According to r2SCAN meta-GGA, a (010)-oriented Sc<sub>3</sub>Cu surface (Pnma, #62) (film thickness 13.0 Å) has a mean distance to the nearest neighbour of 2.586 Å, a distance between the film's outermost nuclei of 11.86 Å and a shortest distance between two atoms of 2.548 Å. According to r2SCAN meta-GGA, the (110) surface of TlCu3S2 (C2/m) (10.9 Å film) has a mean distance to the nearest neighbour of 2.355 Å, a distance between the film's outermost nuclei of 10.39 Å and a shortest distance between two atoms of 2.141 Å. At the r2SCAN meta-GGA level, a (0001)-oriented Ba<sub>3</sub>CrN<sub>3</sub> surface (P6<sub>3</sub>/m, #176) (film thickness 10.8 Å) shows a mean distance to the nearest neighbour of 2.139 Å, a distance between the film's outermost nuclei of 8.182 Å and a shortest distance between two atoms of 1.711 Å. At the DFT (PBEsol) level, a (100)-oriented SmSF surface (P4/nmm, #129) (film thickness 3.9 Å) shows a mean distance to the nearest neighbour of 2.476 Å, a distance between the film's outermost nuclei of 2.863 Å and a shortest distance between two atoms of 2.376 Å. At the r2SCAN meta-GGA level, a (110)-oriented Pt<sub>2</sub>Ni<sub>5</sub>Ga<sub>2</sub> surface (C2/m, #12) (film thickness 6.8 Å) shows a mean distance to the nearest neighbour of 2.416 Å, a distance between the film's outermost nuclei of 6.037 Å and a shortest distance between two atoms of 2.380 Å. At the r2SCAN+D3(BJ) level, a 2D slab of HfTeSe<sub>4</sub> (C2/m, #12) (3-layer slab) shows a mean distance to the nearest neighbour of 2.701 Å, a height between the outermost atoms of 15.51 Å and a mean spacing of the layers of 6.158 Å. At the DFT (PBEsol) level, a (100)-oriented film of SrS<sub>3</sub> (thickness ~13 Å, Se replacing the outermost S atoms) shows a mean distance to the nearest neighbour of 2.340 Å, a height between the outermost atoms of 12.88 Å and a distance from a replaced site to the nearest atom of the rest of the film of 2.234 Å. According to r2SCAN meta-GGA, the (100) surface of Ti2PdSi2 (P4/mbm) (12.4 Å film) has a mean distance to the nearest neighbour of 2.453 Å, a distance between the film's outermost nuclei of 11.25 Å and a shortest distance between two atoms of 2.315 Å. At the r2SCAN meta-GGA level, a (11-20)-oriented KIrSe<sub>2</sub> surface (R-3m, #166) (film thickness 9.7 Å) shows a mean distance to the nearest neighbour of 2.643 Å, a distance between the film's outermost nuclei of 8.869 Å and a shortest distance between two atoms of 2.376 Å. According to r2SCAN meta-GGA, a (010)-oriented CsAgS<sub>3</sub> surface (C2/c, #15) (film thickness 12.9 Å) has a mean distance to the nearest neighbour of 2.437 Å, a distance between the film's outermost nuclei of 11.58 Å and a shortest distance between two atoms of 2.084 Å. At the r2SCAN meta-GGA level, a (010)-oriented Mn<sub>2</sub>B surface (Fddd, #70) (film thickness 5.3 Å) (remark: doubtful) shows a mean distance to the nearest neighbour of 2.070 Å, a distance between the film's outermost nuclei of 5.172 Å and a shortest distance between two atoms of 1.989 Å. At the r2SCAN meta-GGA level, the (100) surface of LaNi2Si2 (P4/nmm) (4.0 Å film) shows a mean distance to the nearest neighbour of 2.367 Å, a distance between the film's outermost nuclei of 2.051 Å and a shortest distance between two atoms of 2.260 Å. At the r2SCAN meta-GGA level, a (101)-oriented Ti<sub>2</sub>TaNi<sub>2</sub>Al<sub>5</sub> surface (P4/mbm, #127) (film thickness 5.3 Å) shows a mean distance to the nearest neighbour of 2.432 Å, a distance between the film's outermost nuclei of 4.673 Å and a shortest distance between two atoms of 2.289 Å. According to r2SCAN meta-GGA, the (11-20) surface of YAgAl4Ge2 (R-3m) (10.5 Å film) has a mean distance to the nearest neighbour of 2.604 Å, a distance between the film's outermost nuclei of 8.684 Å and a shortest distance between two atoms of 2.545 Å. According to DFT (PBEsol), a (001) film of LaCoGe2 (about 8 Å thick, with Ni for the outermost Co) has a mean distance to the nearest neighbour of 2.549 Å, a height between the outermost atoms of 6.428 Å and a distance from a replaced site to the nearest atom of the rest of the film of 2.353 Å. At the HSE06 hybrid DFT level, a (110)-oriented Fe<sub>2</sub>HfF<sub>8</sub> surface (I-42m, #121) (film thickness 3.5 Å) shows a mean distance to the nearest neighbour of 1.895 Å, a distance between the film's outermost nuclei of 3.542 Å and a shortest distance between two atoms of 1.777 Å. According to DFT (PBEsol), a (001)-oriented PtCu<sub>5</sub>Zn<sub>6</sub> surface (Immm, #71) (film thickness 17.2 Å) has a mean distance to the nearest neighbour of 2.536 Å, a distance between the film's outermost nuclei of 15.38 Å and a shortest distance between two atoms of 2.490 Å. According to HSE06+D3, a 2D slab of La<sub>2</sub>SnI<sub>2</sub> (P-3m1, #164) (1L) has a mean distance to the nearest neighbour of 3.256 Å, a height between the outermost atoms of 7.510 Å and a lattice constant a of 4.627 Å. At the r2SCAN+D3(BJ) level, a 2D slab of NbPdTe<sub>2</sub> (P2<sub>1</sub>/c, #14) (1L) shows a mean distance to the nearest neighbour of 2.690 Å, a height between the outermost atoms of 4.795 Å, a lattice constant a of 6.415 Å and a lattice constant b of 8.319 Å. At the r2SCAN meta-GGA level, a (001)-oriented Au<sub>3</sub>InGaSb surface (P2<sub>1</sub>/m, #11) (film thickness 8.1 Å) shows a mean distance to the nearest neighbour of 2.661 Å, a distance between the film's outermost nuclei of 6.270 Å and a shortest distance between two atoms of 2.607 Å. According to DFT (PBEsol), a (100)-oriented film of Ti<sub>3</sub>PdAl<sub>2</sub> (~10 Å thick ({110} of the parent tetragonal lattice), outermost Al replaced by Zn) has a mean distance to the nearest neighbour of 2.654 Å, a height between the outermost atoms of 7.649 Å and a distance from a replaced site to the nearest atom of the rest of the film of 2.671 Å. At the r2SCAN meta-GGA level, the (110) surface of ZrNiCuAl (F-43m) (4.3 Å film) shows a mean distance to the nearest neighbour of 2.445 Å, a distance between the film's outermost nuclei of 2.456 Å and a shortest distance between two atoms of 2.415 Å. According to HSE06 hybrid DFT, the (110) surface of SrCaSi (F-43m) (5.2 Å film) has a mean distance to the nearest neighbour of 3.005 Å, a distance between the film's outermost nuclei of 3.017 Å and a shortest distance between two atoms of 2.933 Å. At the r2SCAN+rVV10 level, a 2D slab of Pt<sub>2</sub>Se<sub>3</sub>Te (P2/m, #10) (1L) shows a mean distance to the nearest neighbour of 2.534 Å, a height between the outermost atoms of 8.539 Å, a lattice constant a of 3.771 Å and a lattice constant b of 6.523 Å. At the r2SCAN meta-GGA level, a (110)-oriented Au<sub>3</sub>Cu<sub>2</sub>Ge surface (P4/mmm, #123) (film thickness 6.6 Å) shows a mean distance to the nearest neighbour of 2.651 Å, a distance between the film's outermost nuclei of 4.891 Å and a shortest distance between two atoms of 2.579 Å. At the r2SCAN meta-GGA level, a (10-10)-oriented MgYNi<sub>2</sub>Si<sub>2</sub> surface (P-3m1, #164) (film thickness 13.9 Å) shows a mean distance to the nearest neighbour of 2.450 Å, a distance between the film's outermost nuclei of 12.70 Å and a shortest distance between two atoms of 2.193 Å. According to r2SCAN meta-GGA, the (11-20) surface of BaZnGe (P63/mmc) (6.6 Å film) has a mean distance to the nearest neighbour of 2.741 Å, a distance between the film's outermost nuclei of 4.664 Å and a shortest distance between two atoms of 2.407 Å. According to DFT (PBEsol), the (100) surface of IrPt3 (P4/nmm) (6.9 Å film) has a mean distance to the nearest neighbour of 2.618 Å, a distance between the film's outermost nuclei of 5.364 Å and a shortest distance between two atoms of 2.573 Å. At the r2SCAN meta-GGA level, a (10-10)-oriented Bi surface (P6<sub>3</sub>/mmc, #194) (film thickness 9.3 Å) shows a mean distance to the nearest neighbour of 2.993 Å, a distance between the film's outermost nuclei of 6.196 Å and a shortest distance between two atoms of 2.910 Å. At the r2SCAN meta-GGA level, a (10-10)-oriented Rh<sub>2</sub>Co surface (P-3m1, #164) (film thickness 6.8 Å) shows a mean distance to the nearest neighbour of 2.505 Å, a distance between the film's outermost nuclei of 5.958 Å and a shortest distance between two atoms of 2.343 Å. According to r2SCAN meta-GGA, the (11-20) surface of Y4InSnC2 (P-6m2) (7.1 Å film) has a mean distance to the nearest neighbour of 2.465 Å, a distance between the film's outermost nuclei of 5.399 Å and a shortest distance between two atoms of 2.269 Å. At the r2SCAN meta-GGA level, the (110) surface of V9Mo2 (C2/m) (4.0 Å film) shows a mean distance to the nearest neighbour of 2.310 Å, a distance between the film's outermost nuclei of 2.886 Å and a shortest distance between two atoms of 2.229 Å.